1. the reactant complex of the gas-phase oxidative addition Ru(C6H6) + HBr → RuH(C6H6)Br, triplet: PW6B95-D3(BJ)//ωB97X-D3(BJ) (ωB97X-V for some structures) (remark: not checked against measurements) enthalpy relative to the separated reactants at 298 K -52.7 kJ/mol
2. AlH2(iPr-amd) adsorbed on Al/Cu-terminated θ-CuAl2(101), iPr-amd: N,N'-diisopropylacetamidinate: detailed balance with unit sticking on optB88-vdW//rev-vdW-DF2 (remark: the same calculation in rev-vdW-DF2 missed its lab check on binding energies) log10 k<sub>des</sub> (s⁻¹) at 200 °C 4.8, log10 k<sub>des</sub> (s⁻¹) at 300 °C 7.2, log10 k<sub>des</sub> (s⁻¹) at 400 °C 9.0
3. Ge3≡Ge• center with its central Ge replaced by Sb near the interface between GeO<sub>2</sub> and Ge(001), 1.4 Å deep in Ge, measured from interface 2: DFT-HSE06 (remark: one site in one model; one charge is only metastable; an unsure charge correction; this method missed its lab check) thermodynamic transition level ε(0/-2) relative to the Ge valence band maximum 0.82 eV
4. the reaction CH3CH2OH* → CH2CH2OH* + H* on Ru(0001) precovered with 2.9 tmm per nm², 1.02 nm² cell, tmm: trimethylenemethane: rev-vdW-DF2 (remark: not checked against measurements) ΔE<sub>rxn</sub> (species adsorbed separately) 0.42 eV
5. clean InAs(110), band of the antisymmetric deformation of CH3 bonded to Si (mixed with the antisymmetric deformation of CH3 bonded to N; 7 modes per cell) at the reacting site after the step SiMe3(NMe2) → SiMe3* + NMe2*, cell covering 1.6 square nanometres: r2SCAN+rVV10 (remark: the product may have lower forms) weight of the assigned motion in the band 79 %
6. monoclinic (P21/c) ZrO2 with Ba on 6.25% of the cation sites and compensating vacancies on 3.12% of the O sites, clamped to the polar phase's (111) plane at -2% biaxial strain, in its own lowest orientation, one quasi-random Zr30Ba2O62 cell: DFT-r2SCAN (remark: not checked against measurements) energy relative to the polar o-phase (Pca2_1) film 26.1 meV per formula unit
7. amorphous Ga-Zn oxide (Ga:Zn = 5:1), O atom (bonded to 3 Ga; 2.50 Å from the defect) at interstitial H (charge -1; as H on metal; nearest metals Ga at 1.6 Å, Ga at 2.3 Å, Ga at 2.6 Å, Ga at 3.0 Å and Ga at 3.2 Å): HSE06 on r2SCAN geometries (remark: such values missed their lab check; a learned potential made the glass; usually not the lowest form at this charge) C_Q(¹⁷O) 6.23 MHz
8. heavily vanadium-doped SiGe (F-43m, 1.5×10²¹ dopant atoms/cm³ on 6.25% of the germanium sites), ordered-alloy model without spin-orbit coupling, periodic arrangement of neutral dopant atoms, undoped bulk r2SCAN cell dimensions: DFT-r2SCAN (remark: not checked against measurements) depth of E<sub>F</sub> below the valence-band edge for rigid undoped-host bands with the same hole count 0.451 eV, rigid-band density of states at the Fermi level of the undoped host at the same hole concentration 5.5e+21 per eV per cm³
9. gaseous HOCO, name: hydroxyformyl radical: G0W0@ωB97X-D3(BJ)//ωB97X-D3(BJ) (remark: not checked against measurements) ionisation energy of occupied level 7, counted from the highest, degenerate levels grouped 18.1 eV, ionisation energy of occupied level 8, counted from the highest, degenerate levels grouped 21.6 eV, ionisation energy of occupied level 9, counted from the highest, degenerate levels grouped 22.1 eV, ionisation energy of occupied level 10, counted from the highest, degenerate levels grouped 33.2 eV, ionisation energy of occupied level 11, counted from the highest, degenerate levels grouped 35.4 eV
10. ZrO<sub>2</sub> in the polar orthorhombic (Pca2₁) phase with anion-site N (3.12%) and compensating vacancies on 1.56% of the O sites, lattice-matched to the (111) plane of the polar phase at -2% biaxial strain, in its own lowest-energy orientation, Zr<sub>32</sub>O<sub>61</sub>N<sub>2</sub> supercell: r2SCAN+rVV10 Bader charge of Zr (average) 2.67 e, Bader charge of O (average) -1.35 e, Bader charge of N (average) -1.69 e
11. 4H-silicon carbide, P–Be defect pair (P<sub>Si</sub>–Be<sub>Si</sub>), 4H polytype, charge -1, on the Si site with 4 C at 1.88 to 1.89 Å and the Si site with 4 C at 1.89 to 1.90 Å, atom: Be with 4 C at 1.87 to 1.97 Å, part of the defect: r2SCAN ΔSCF (remark: such values missed their lab check, which had only other elements) Be 1s core-level shift with respect to Be_Si in the -2 charge state 0.49 eV
12. beta-silicon nitride, H–Si defect pair (H<sub>i</sub>–Si<sub>N</sub>), 3-fold Si-coordinated N site, mean distance 1.74 Å, total magnetic moment 1 μB for q = -1 and 0 μB for q = -2, metastable configuration for q = -2: DD-r2SCAN (remark: one charge is never the lowest (negative U); the pair isn't bound at some charges; such values missed their lab check) reorganization energy in charge state -1, from the optimized geometry of charge state -2 1.09 eV, HR factor, q = -1, starting at the q = -2 geometry 28, accepting-mode phonon energy ħΩ for charge state -1, along the -1/-2 configuration coordinate 34 meV, reorganization energy in charge state -2, from the optimized geometry of charge state -1 1.09 eV, HR factor, q = -2, starting at the q = -1 geometry 27, accepting-mode phonon energy ħΩ for charge state -2, along the -1/-2 configuration coordinate 35 meV